Formula	Symmetry	Case	Functional	Remark	ΔE_sub [eV]
Ga2AlNAs2	#44	Ge atom occupying an As lattice site (Ge_{As}) (next to 4 Ga), 1 in 10	DFT-LDA	doubtful: it includes the strain energy of another functional's geometry	1.07
Zr3CN2	#164	Hf atom occupying a Zr lattice site (Hf_{Zr}) (next to 3 C and 3 N), 1 in 12	GGA-PBEsol	-	-0.12
rock-salt YP	Fm-3m	Ba substituting for Y, 1 in 16	r²SCAN	-	3.02
Sb3V3N8	#146	Ge atom occupying a N lattice site (Ge_{N}) (next to 3 V), 1 in 16	GGA-PBE	-	1.75
CsNiCl3-type cesium cadmium bromide	-	In atom occupying a Cd lattice site (In_{Cd}), 1 in 6	PBEsol+D3	doubtful: it includes the strain energy of another functional's geometry	0.68
AlGaH6	Imma	Sn substituting for Al, 1 in 4	MACE-MPA-0+D3(BJ) (machine-learned potential)	-	1.72
epsilon-molybdenum trioxide	-	Ta atom occupying a Mo lattice site (Ta_{Mo}), 1 in 8	rev-vdW-DF2	-	-0.64
CuAlTe2	I-42d	Ga substituting for Al, 1 in 8	GGA-PBEsol	-	0.19
MgZn4SSe4	#160	Li atom occupying a Zn lattice site (Li_{Zn}) (site 2 of 4), 1 in 12	GGA-PBE	doubtful: it includes the strain energy of another functional's geometry	0.10
WMo2	P-3m1	Ta substituting for W, 1 in 9	PET-MAD-S 1.6 (machine-learned potential)	-	-0.40
CoNiSi4	#123	Ag atom occupying a Ni lattice site (Ag_{Ni}), 1 in 4	SevenNet-0 (machine-learned potential)	-	2.62
TaWS2Se2	#156	Sb atom occupying a Se lattice site (Sb_{Se}) (next to 3 W), 1 in 8	DFT-LDA	doubtful: it includes the strain energy of another functional's geometry	2.23